We ran GGA-PBEsol on Rb$_{2}$SrZn$_{2}$S$_{4}$ [C2/m, No. 12] and found that its lowest optical-branch frequency at the BZ center (negative for an imaginary mode) is 53.26 1/cm.
We ran rev-vdW-DF2 on Ge2SeTe [Pmn21] (+2.4% biaxial strain in the (010) plane, other dimensions held) and found that its electron effective mass is 0.27 m0.
We ran r²SCAN on Cs$_{2}$InF$_{5}$ [P4/mmm, No. 123] (+1.5% biaxial strain in the (001) plane, other dimensions held) and found that its elastic strain energy is 0.354 meV/atom and its average in-plane stress (σ$_{xx}$ + σ$_{yy}$)/2 (tensile > 0) is 0.535 GPa.
We ran PET-OMat-S (machine-learned potential) on Nb$_{2}$Cr$_{3}$N$_{5}$ [P$\bar{6}$m2, No. 187] and found that its ΔH$_{f}$ is -0.7 eV per atom.
We ran GGA-PBEsol on Ru$_{3}$PdGa$_{4}$ [R$\bar{3}$m, No. 166] and found that its atomic volume is 14 A^3/atom.
We ran GGA-PBEsol on Fe4CoNi3 [P4mm] (+3% biaxial strain in the (100) plane) and found that its atomic volume is 11 A^3/atom.
We ran r2SCAN+D3(BJ) on HfNbSe$_{2}$Te$_{2}$ [Cm, No. 8] and found that its calculated density is 7.259 g/cm3, its mean nearest-neighbour distance is 2.686 Å, its lattice parameter along the a axis is 14.45 Å, its cell length b is 3.702 Å, its lattice parameter c is 6.445 Å and its lattice parameter β (conventional cell) is 114.8 degrees.
When V$_{2}$Se [P4/nmm, No. 129] (+2.4% uniaxial strain along [001], other dimensions held) is calculated with TASK, the electronic density of states near the Fermi level (within about 0.2 eV) is 0.715 states/eV per atom.
When Ti$_{3}$Ru$_{3}$Si$_{2}$Ge [P$\bar{6}$, No. 174] is calculated with HSE, the electronic density of states near the Fermi level (within about 0.2 eV) is 0.380 states/eV per atom.
We ran r²SCAN on Sc2Pd4ZnIn [R-3m] (+1.5% biaxial strain in the (11-20) plane) and found that its atomic volume is 17 A^3/atom.
We ran r²SCAN on AgBiTe$_{2}$ [I$\bar{4}$2d, No. 122] and found that its calculated density is 6.192 g/cm3, its mean nearest-neighbour distance is 2.866 Å, its lattice parameter along the a axis is 6.716 Å, its lattice parameter c is 13.60 Å and its mean Bi-site bond distance (CN = 4) is 3.045 Å. As measured, AgBiTe2 (room-temperature phase, hexagonal) has a density of 8.3 g/cm³ (298 K, not thermodynamically stable, X-ray).
We ran GGA-PBEsol on Hf3WO8 [P-4m2] and found that its atomic volume is 11 A^3/atom.